Formula	Symmetry	Case	Method	Remark	Result
monoclinic Zn$_{6}$S$_{5}$Te	C2	-	PBEsol	-	calculated lowest direct bandgap 1.606 eV
Chevrel-phase Mo$_{3}$Se$_{4}$	-	tellurium atom occupying a selenium lattice site ($\mathrm{Te_{Se}}$) (3-fold site), 3.12% Te-doped	r2SCAN	-	calculated occupied-unoccupied gap 0.000 eV
monoclinic ordered PbS$_{0.25}$Se$_{0.75}$	C2/m	-	HSE06	-	average volume per atom 29 Å³ per atom
tetragonal LaPd$_{2}$GaGe	P4/nmm	neutral carbon in an interstitial position ($\mathrm{C_{i}}$), supercell of 30 atoms	HSE06	-	N(E) within ~0.4 eV of E$_{F}$ 0.479 states/eV per atom
triclinic In$_{7}$PAs$_{4}$Sb$_{2}$	P1	neutral arsenic interstitial ($\mathrm{As_{i}}$), supercell of 28 atoms	r2SCAN	-	calculated occupied-unoccupied gap 0.000 eV
tetragonal CrRh$_{8}$	I4/mmm	-	PET-OMat-S (machine-learned potential)	without LO-TO splitting	highest Γ-point phonon frequency 241 cm⁻¹
monoclinic Bi$_{2}$Sb$_{2}$Ga$_{2}$Te$_{9}$	C2/m	two-dimensional crystal, 1L	rVV10	-	calculated band gap 0.2 eV
Nb2MoGa2	P4/mbm	(101) surface, 7.8 Å film	r2SCAN	-	N(E) within ~0.2 eV of E$_{F}$ 0.537 states/eV per atom
cubic Ti$_{6}$InBi	Pm-3	-	HSE06	-	N(E) within ~0.4 eV of E$_{F}$ 1.173 states/eV per atom
orthorhombic LiBC$_{2}$O$_{4}$F$_{2}$	Cmcm	nitrogen atom occupying an oxygen lattice site ($\mathrm{N_{O}}$) (site 1 of 2), 1-in-16 replacement	HSE06	-	calculated width of the largest electronic gap close to E$_{F}$ 3.941 eV; calculated occupied-unoccupied gap 3.941 eV; total spin magnetic moment of the cell 1 Bohr magnetons; largest local spin magnetic moment μ$_{spin}$ 0.450 Bohr magnetons
triclinic Cu$_{2}$ZnSiSSe$_{3}$	P1	neutral copper vacancy ($\mathrm{V_{Cu}}$), relative to the pure elements, supercell of 40 atoms	MACE-MPA-0 (machine-learned potential)	-	defect formation energy 0.1 eV
orthorhombic Ti$_{3}$W	Cmcm	(001) surface, thickness t = 6.6 Å	HSE12s	doubtful: it includes the strain energy of another functional's geometry	surface energy 2.3 J/m^2
rhombohedral PuO	R-3m	-	PBEsol	-	cell length a 3.376 angstrom; lattice parameter c 8.557 angstrom
TiAl3	I4/mmm	Ta substituting for Al (site 5 of 5), 4.17% Ta	HSE06	-	N(E) within ~0.4 eV of E$_{F}$ 0.302 states/eV per atom
corundum-type V2O3	R-3c	(10-11) surface, 7.9 Å film	PBEsol	-	N(E) within ~0.2 eV of E$_{F}$ 0.507 states/eV per atom; near-E$_{F}$ spin polarization 21.71 %; largest local spin magnetic moment μ$_{spin}$ 0.383 Bohr magnetons
hexagonal Ru$_{3}$Ir	P6$_{3}$/mmc	(0001) surface, thickness t = 8.6 Å	r2SCAN	-	mean distance to the closest neighbouring atom 2.597 angstrom; slab thickness between the outermost nuclei 6.311 angstrom; minimum distance between any two atoms 2.590 angstrom